PBEsol predicts that neutral $\mathrm{H_{i}}$ in Cd$_{5}$MgS$_{2}$Te$_{4}$ in #1 (24-site supercell, all Δμ = 0 relative to the elemental phases) has a formation energy of 1.5 eV.

r2SCAN+rVV10 gives PtYP in #187 a density of states within about 0.4 eV of the Fermi level of 0.352 states/eV per atom.

r2SCAN+SOC predicts that Ga$_{2}$Ag$_{3}$Sr in #12 has a density of states within about 0.4 eV of the Fermi level of 0.423 states/eV per atom.

PET-OMat-S (machine-learned potential) predicts that a (110)-oriented surface of CuCo$_{2}$Hf$_{3}$ in #123 (slab thickness = 6.7 Å) has a surface energy of 1.5 J/m².

TPSS predicts that PtK$_{2}$I$_{3}$Br in #38 (remark: doubtful: it includes the strain energy of another functional's geometry) has a formation energy of -1.0 eV per atom.

PBEsol predicts that $\mathrm{Zr_{Ti}}$ in Mo$_{3}$TiSi$_{2}$C$_{6}$ in #156 (sublattice concentration 1/4) has a density of states within about 0.4 eV of the Fermi level of 0.401 states/eV per atom.

HSEsol gives a (11$\bar{2}$0)-oriented surface of NiRu in #156 (slab thickness = 3.9 Å) (remark: doubtful) a work function of 4.2 eV.

BEEF-vdW predicts that $\mathrm{Zr_{Hf}}$ (15-fold site) in Hf$_{5}$Si$_{3}$ in #193 (with 5% zirconium) has a density of states within about 0.4 eV of the Fermi level of 0.514 states/eV per atom.

r2SCAN+SOC predicts that $\mathrm{W_{Ti}}$ (7-fold site) in Ti$_{5}$Se$_{4}$ in #87 (sublattice concentration 1/15) (remark: doubtful: it includes the strain energy of another functional's geometry) has a substitution energy of 2.1 eV.

r2SCAN+SOC predicts that ZrTa2N in P4/nmm has a volume of 15 Å³ per atom.

PBEsol predicts that AcScTeO6 in P312 has an elastic Debye temperature of 390.1 K.

mTASK predicts that Sn substituting for Mg in CaMgIn in P4/nmm (1 in 16) has a density of states within about 0.4 eV of the Fermi level of 0.387 states/eV per atom.

r2SCAN predicts that $\mathrm{Cr_{Mo}}$ (15-fold site) in Ni$_{3}$Mo$_{4}$ in #65 (sublattice concentration 1/16) has a substitution energy of 0.1 eV.

LDA gives Ga$_{3}$LaMg$_{9}$ in #2 a density of states within about 0.4 eV of the Fermi level of 0.371 states/eV per atom.

PBEsol predicts that Pb4SeTe2S in Cmmm has a volume of 30 Å³ per atom.

PET-OMat-S (machine-learned potential) predicts that Os$_{2}$YSi$_{2}$ in #139 has a formation energy of -0.7 eV per atom.

HSE06 gives Ba8Ga3FeSe4 in Cm a magnetic moment of 0.2 μB per atom.

r2SCAN gives a neutral Cu-on-Mg antisite (6-fold site) in Mg2Co3CuO8 in R3m (28-atom cell) a calculated widest gap near the Fermi level of 0.404 eV and a calculated gap between filled and empty levels of 0.000 eV.

vdW-DF predicts that neutral $\mathrm{H_{i}}$ in Hf$_{4}$MgN$_{5}$ in #87 (30-atom host supercell) has a density of states within about 0.4 eV of the Fermi level of 0.197 states/eV per atom.

r2SCAN+SOC gives a (110)-oriented surface of Ru$_{2}$HfGe in #225 (slab thickness = 6.6 Å) (remark: doubtful) a density of states within about 0.2 eV of the Fermi level of 0.674 states/eV per atom.

PBEsol gives a (010)-oriented surface of Ni$_{2}$Pt in #63 (slab thickness = 11.0 Å) a work function of 5.4 eV.

PBEsol gives Lu substituting for Ru in RuB2 in Pmmn (1 in 8) a density of states within about 0.4 eV of the Fermi level of 0.282 states/eV per atom.

HSE03 gives AgBO$_{2}$ in #15 a calculated band gap of 3.0 eV.

HSE06 gives $\mathrm{Sn_{Zr}}$ in Zr$_{2}$La$_{2}$O$_{7}$ pyrochlore (sublattice concentration 1/8) a substitution energy of 5.6 eV.

GAM gives Ti3VO8 in Immm a density of states within about 0.4 eV of the Fermi level of 0.276 states/eV per atom, a spin polarisation near the Fermi level of 97.51 % and a largest spin moment on one atom of 1.039 μB.

r2SCAN+D3(BJ) predicts that a freestanding sheet of AlNaP$_{2}$Se$_{6}$ in #5 (thickness of 3 layers) has a cleavage energy of 0.3 J/m².

HSE06 gives InBiNa$_{2}$Se$_{4}$ in #10 a calculated widest gap near the Fermi level of 1.283 eV and a calculated gap between filled and empty levels of 1.283 eV.

PBEsol predicts that Rb2PoBr6 in Fm-3m has a bulk modulus of 13 GPa.

AM05 predicts that neutral $\mathrm{Cu_{Pd}}$ in InCuPd$_{2}$ in #123 (32-site supercell, all Δμ = 0 relative to the elemental phases) (remark: doubtful: it includes the strain energy of another functional's geometry) has a formation energy of 0.9 eV.

PBEsol gives LiCa4Sc3 in Cmmm a mean distance from Li to its 8 nearest neighbours of 3.372 Å.

PBEsol gives K2Sn4SeS7 in P1 a hole mass (harmonic mean over directions) of 2.243 m_e and an energy of mixing from KSn2Se4 and KSn2S4 in the Cm structure of 1.13 meV/atom.

HSE06+D3 predicts that a freestanding sheet of SnCu$_{2}$Cl$_{6}$ in #148 (thickness of 2 layers) has a cleavage energy of 0.2 J/m².